First-principles data

We ran r2SCAN+rVV10 on monoclinic TiRu₂Al₅ in Cm, No. 8 and found that its heat of formation is -0.35 eV atom⁻¹.

When rhombohedral LuRhH₆ in R3̄m, No. 166 is calculated with PET-OMat-S (machine-learned potential), the atomic volume is 7.9 Å³ per atom.

When LiNbO3-type MgTiO₃ in R3c, No. 161 (+2% isotropic strain within the (0001) plane) is calculated with PET-MAD-S 1.6 (machine-learned potential), the strain energy Es is 9.382 meV per atom and the avg. in-plane stress (+ = tension) is 7.142 GPa.

When hexagonal Mg₇Li in P6̄m2, No. 187 is calculated with MACE-MPA-0 (machine-learned potential), the heat of formation is -0.01 eV atom⁻¹.

When Ti3Ag3Ir2 in R-3m is calculated with SevenNet-l3i5 (machine-learned potential), the Hill shear modulus is 36.60 GPa, the E_Hill is 102.7 GPa, the elastic constant C11 is 248.2 GPa, the elastic constant C12 is 161.9 GPa, the elastic constant C13 is 132.4 GPa and the elastic constant C33 is 242.9 GPa.

When tetragonal MgAg₂Cd in P4/mmm, No. 123 is calculated with DFT (r2SCAN), the heat of formation is -0.14 eV atom⁻¹.

We ran DFT (r2SCAN) on tetragonal SrMgAg₅ in I4̄m2, No. 119 (-0.5% isotropic strain within the (001) plane) and found that its DOS near EF (about ±0.2 eV) is 0.370 states/eV per atom, its strain energy Es is 0.416 meV per atom and its avg. in-plane stress (+ = tension) is -0.636 GPa.

When rhombohedral Al₂B₃P₄As in R3m, No. 160 is calculated with TASK, the electron effective mass m* is 0.37 m_e.

We ran hybrid DFT (HSE06) on orthorhombic Sr₂Cr₂O₅ in Pmmm, No. 47 (in the Sr₂Ti₂O₅ lattice) and found that its largest on-site spin moment is 2.910 Bohr magnetons.

When tetragonal Ti₂MoPd in P4/mmm, No. 123 is calculated with MACE-MPA-0 (machine-learned potential), the bulk modulus B0 is 154 GPa.

When orthorhombic TaPt₂Ni in Pmmn, No. 59 is calculated with rev-vdW-DF2, the heat of formation is -0.68 eV atom⁻¹.

When orthorhombic Ca₂MnSe₃ in Cmcm, No. 63 (AFM stacking of FM (001) layers) is calculated with BLYP, the largest on-site spin moment is 4.163 Bohr magnetons.